* SrAlGaB₂O₇ [R3, No. 146]: MACE-MPA-0 (machine-learned potential) shear modulus (VRH average) 27.34 GPa, E_VRH 74.35 GPa, maximum zone-centre phonon frequency ω_max of the modelled cell 1234 1/cm, isotropic Poisson ratio (VRH) 0.360, longitudinal sound velocity vl (polycrystalline) 6.462 km s⁻¹, transverse elastic wave velocity in the polycrystal 3.023 km s⁻¹
* In2TeS4 [C2/m], -1.5% biaxial strain in the (001) plane: HSE06+D3 maximum first-shell S–neighbour separation r_max 2.559 angstrom
* Cs₂NiBr₅ [I4mm, No. 107]: HSE electron effective mass m* 1.84 m_0
* KCuCl₂ [I-42d, No. 122], ε_biax = +1.5% in the (001) plane: CHGNet 0.3.0 (machine-learned potential) elastic strain energy 1.467 meV atom⁻¹, avg. in-plane stress (+ = tension) 0.600 GPa
* SnSi2 [Imma]: mBEEF DOS near EF (about ±0.2 eV) 0.058 states/eV per atom
* MoZnAl2 [I-4m2]: r2SCAN+rVV10 (remark: doubtful: the average over energy may be far from the value at the Fermi level itself, and can even change the other way) DOS near EF (about ±0.2 eV) 0.116 states/eV per atom
* Pd2In3 [P-3m1], +1% uniaxial strain along [11-20]: PET-OMat-S (machine-learned potential) elastic strain energy 0.491 meV atom⁻¹, uniaxial tensile stress (negative in compression) 0.765 GPa
* CoCu3Al2 [Cmmm]: r²SCAN lowest ω_opt(Γ) (< 0 if imaginary) 152.5 1/cm
* Sc₂TiAlC [P4/mmm, No. 123]: GGA-PBEsol DOS near EF (about ±0.2 eV) 0.468 states/eV per atom, shear modulus (VRH average) 97.95 GPa, E_VRH 231.8 GPa, elastic tensor component C11 269.5 GPa, elastic tensor component C12 32.54 GPa, elastic tensor component C13 51.10 GPa
* BaYBS₄ [C2/m, No. 12]: WC directional harmonic mean hole mass ⟨1/mh*⟩⁻¹ 0.869 m_0
* BiAuOSe [Cmme, No. 67]: HSE computed E_gap 0.3 eV
* Li2ScBiTe4 [P2/m]: TPSSh computed E_gap 1.7 eV
* KGeAs [P3m1]: r²SCAN directional harmonic mean hole mass ⟨1/mh*⟩⁻¹ 0.311 m_0
* Rb₂AsI₅ [I4mm, No. 107]: GGA-PBEsol enthalpy of formation -1.0 eV per atom
* Ca₄CdCuO₆ [C2/m, No. 12]: v2-sregTM largest single-site spin moment (m_max) 0.525 μB
* ordered Mg₀.₄Cd₀.₆S [R-3m, No. 166]: GW (G₀W₀@r2SCAN) computed E_gap 1.9 eV
* ordered Co₂Hf₀.₅Zr₀.₅Ge₂ [Cmmm, No. 65]: BEEF-vdW V/N 15 Å³/atom
* ScZrAl4 [F-43m]: r²SCAN (remark: without LO-TO splitting) maximum zone-center phonon frequency (no LO-TO splitting) 484 1/cm
* CsBa2TaO5 [Immm]: HLE16 computed smallest direct gap 3.506 eV
* FrAgCu₂Se₂ [C2/m, No. 12]: HSE computed smallest direct gap 2.704 eV
* ordered TaW₀.₅Mo₀.₅ [P4/mmm, No. 123]: EAM (force field) (remark: without LO-TO splitting) maximum zone-center phonon frequency (no LO-TO splitting) 209 1/cm
* RbNaLiSb [R3m]: HSE12s computed smallest direct gap 0.647 eV
* D019 Ti3Ga [P63/mmc]: PBEsol+SOC computed E_gap 0.0 eV
* MgBeGe₂AsP₃ [P1, No. 1]: GGA-PBEsol enthalpy of formation -0.2 eV per atom